Calculated properties

Calculations on KGdGe<sub>2</sub>O<sub>6</sub> (C2/c) with r²SCAN yield a number of 4s electrons per germanium atom in filled states of 0.6, a DOS-weighted average of E − E<sub>VBM</sub> over occupied Ge 4s states of -6.93 eV, a number of 4p electrons per germanium atom in filled states of 1.0, a DOS-weighted average of E − E<sub>VBM</sub> over occupied Ge 4p states of -3.64 eV, a number of 2p electrons per oxygen atom in filled states of 5.0 and a DOS-weighted average of E − E<sub>VBM</sub> over occupied O 2p states of -1.86 eV.
Calculations on ZrTiBi (Cmcm) with r²SCAN yield an imaginary part of the dielectric constant due to interband transitions at 3 eV of 17 and an imaginary part of the dielectric constant due to interband transitions at 5 eV of 11.
Calculations on Ba5Re3O15Cl (P63cm) with r²SCAN yield an elastic shear modulus of 24.0 GPa, a Young's modulus of 63.3 GPa, a transverse contraction ratio of 0.32, a density ρ of 6.21 g/cc, an inverse volume compressibility of 57.8 GPa and a universal anisotropy index A^U of 0.05.
With r²SCAN, we obtain for Hf2RuPd (P4/mmm) an atomic volume of 17.5 Å³/atom.
With r²SCAN, we obtain for BaAg<sub>2</sub>ZnF<sub>6</sub> (P2<sub>1</sub>/c) a heat of formation of -2.43 eV per atom.
With r²SCAN, we obtain for IrPdZn5 (P4/mmm) a heat of formation of -0.25 eV per atom.
Calculations on BaPd12Ge6 (R-3m) with r²SCAN yield an unscreened free-electron (Drude) plasma energy of 3.14 eV, a minimum principal-axis bare plasma energy ħω_p,min of 2.88 eV, a first (lowest) plasmon energy of 18.26 eV, a solar absorptance of an opaque sample of 44 %, a luminous transmittance of a 10 nm thick film of 29 % and a spectral width of the hyperbolic regime of 0.00 eV.
Calculations on FeH<sub>10</sub>C<sub>8</sub>O<sub>12</sub> (P-1) with r2SCAN+U+rVV10 yield a number of 3d electrons per iron atom in filled states of 6.1, a DOS-weighted average of E − E<sub>VBM</sub> over occupied Fe 3d states of -3.28 eV, a number of 1s electrons per hydrogen atom in filled states of 0.4, a DOS-weighted average of E − E<sub>VBM</sub> over occupied H 1s states of -8.88 eV, a number of 2p electrons per carbon atom in filled states of 2.1 and a DOS-weighted average of E − E<sub>VBM</sub> over occupied C 2p states of -6.77 eV.
Calculations on Ca<sub>2</sub>Os<sub>3</sub>B<sub>5</sub> (C2) with r²SCAN yield a real permittivity ε′ at 633 nm of 9.6 and an imaginary part of the relative permittivity at 633 nm of 11.
With r²SCAN, we obtain for NiRu4P3 (P63mc) a number of 3d electrons per nickel atom in filled states of 8.8, a centre of gravity of the occupied Ni 3d states with respect to the Fermi energy of -2.28 eV, a number of 4d electrons per ruthenium atom in filled states of 7.4, a centre of gravity of the occupied Ru 4d states with respect to the Fermi energy of -2.80 eV, a number of 3p electrons per phosphorus atom in filled states of 3.3 and a centre of gravity of the occupied P 3p states with respect to the Fermi energy of -5.65 eV.
With r²SCAN, we obtain for Sr3Ag3Zn8 (Immm) an imaginary part of the dielectric constant due to interband transitions at 3 eV of 6.4 and an imaginary part of the dielectric constant due to interband transitions at 5 eV of 3.6.
With r²SCAN, we obtain for ScNb<sub>2</sub>Si<sub>2</sub> (P4/mbm) a NN Si–Si separation of 2.43 Å, a shortest Nb–Si bond length of 2.65 Å and a shortest Sc–Si bond length of 2.73 Å.
Calculations on NaZn<sub>2</sub>BO<sub>4</sub> (I-42m) with r²SCAN yield an atomic volume of 10.0 Å³/atom.
Calculations on U<sub>3</sub>Fe<sub>2</sub>Si<sub>7</sub> (Cmmm) with r²SCAN yield a 44 component of the elastic stiffness tensor in Voigt notation of 91.8 GPa, a 55 component of the elastic stiffness tensor in Voigt notation of 87.8 GPa and a 66 component of the elastic stiffness tensor in Voigt notation of 64.1 GPa.
Calculations on Ag<sub>7</sub>Au<sub>5</sub> (Pmm2) with r²SCAN yield a real permittivity ε′ at 633 nm of -15 and an imaginary part of the relative permittivity at 633 nm of 1.8.
Calculations on LaCoCuAl<sub>5</sub> (Imm2) with r²SCAN yield an absolute value of eQV_zz/h at the cobalt nucleus of 20.4 MHz, a maximum cobalt nuclear quadrupole resonance (NQR) frequency of 4.16 MHz, an electric field gradient V<sub>zz</sub> at Cu of 1.40 ×10²¹ V/m², a Cu quadrupolar asymmetry parameter η<sub>Q</sub> of 0.43, an absolute value of eQV_zz/h at the copper nucleus of 7.43 MHz and a maximum copper nuclear quadrupole resonance (NQR) frequency of 3.83 MHz.